Calculated properties

Formula & Symmetry & Case & Functional & Remark & Result \\
\hline
Sc₃CuAl₃Si₂ & P6̄2m, No. 189 & - & r²SCAN & - & magnetic moment 0.00 μB/atom \\
CsAlCl4 & Pnma & - & HSE06 & - & computed least direct gap 6.99 eV; computed band gap with spin-orbit coupling 6.98 eV \\
Mg₃In₂S₆ & R3, No. 146 & - & r2SCAN+rVV10 & - & density 3.07 g/cm³; energy above competing phases 78 meV/atom; cohesive energy 3.87 eV/atom \\
Li₇SbO₆ & R3, No. 146 & - & Boltzmann equation in r2SCAN & - & share of the lattice thermal conductivity that is tunnelling between modes at 300 K by the Boltzmann equation in r2SCAN 14.88 %; ratio of the best direction's lattice thermal conductivity to the worst's at 300 K by the Boltzmann equation in r2SCAN 1.37; lattice thermal conductivity in its worst direction at 300 K by the Boltzmann equation in r2SCAN 4.37 W/(m K); mean width of the phonons, as a share of their frequency, at 300 K by the Boltzmann equation in r2SCAN 3.57 %; mean lattice thermal conductivity in r2SCAN at 300 K 4.92 W/(m K) \\
spinel ZnRh₂O₄ & - & temperature: 300 & PBEsol & - & lattice thermal conductivity in its best direction at 300 K by the Boltzmann equation in PBEsol 45.29 W/(m K); mean lattice thermal conductivity with one isotope of each element at 300 K by the Boltzmann equation in PBEsol 47.21 W/(m K); share of the heat-carrying phonons' scattering that is by four-phonon collisions at 300 K by the Boltzmann equation in PBEsol 7.1 %; free path beyond which half of the heat is carried at 300 K by the Boltzmann equation in PBEsol 135.1 nm; lattice thermal conductivity along a at 300 K by the Boltzmann equation in PBEsol 45.29 W/(m K); lattice thermal conductivity along b at 300 K by the Boltzmann equation in PBEsol 45.29 W/(m K) \\
Rb₂O₂ & Immm, No. 71 & - & a model fitted to full electron-phonon transport (PBEsol, on bands fitted to HSE06's) & - & best power factor with electrons, as a mean over directions, by a model fitted to full matrix elements 2.4 μW/(cm K²) \\
CsLa₂CuSe₄ & Cmcm, No. 63 & - & r²SCAN & - & density 5.38 g/cm³; energy above competing phases -20 meV/atom; cohesive energy 4.66 eV/atom \\
Sc₃Al₅O₁₂ & R3̄, No. 148 & - & r²SCAN & - & volume 9.7 Å³/atom \\
La₃Ag₁₁ & Immm, No. 71 & - & r2SCAN+rVV10, for the best-conducting or the mean polarisation & above a zero of ε1 at 3.57 eV that is too damped to count & energy of the lowest plasmon for the best-conducting or the mean polarisation 9.14 eV \\
Ag₂TeS₂ & C2/m, No. 12 & - & r2SCAN+rVV10 & - & volume 21.7 Å³/atom \\
NdScI₃ & C2/m, No. 12 & - & r2SCAN+rVV10 & 4f moments left out & magnetic moment 0.00 μB/atom \\
Li₄CdIn₃ & Im3̄m, No. 229 & - & r2SCAN+rVV10 & - & computed band gap 0.00 eV \\
CuAl3Sb2Se2 & P-4m2 & - & HSE06 & - & magnetic moment 0.00 μB/atom \\
quaternary Heusler TiFeCoAl & - & - & r2SCAN+rVV10 & - & volume 11.9 Å³/atom \\
Hf₅Ge₂Sb₂ & Cmce, No. 64 & - & r²SCAN & - & shear modulus 48 GPa; Young's modulus 128 GPa \\
AuInS₂ & I4̄2d, No. 122 & - & HSE06 & - & complexity factor of the electrons in HSE06 0.8; electron mass in HSE06, in the lightest direction 0.05 mₑ; electron mass in HSE06, in the heaviest direction 0.08 mₑ; least vertical distance from the electrons' band to the next, near its edge, in HSE06 2.9 eV; assured complexity factor of the electrons in HSE06 0.8; assured density-of-states mass of the electrons in HSE06 0.06 mₑ \\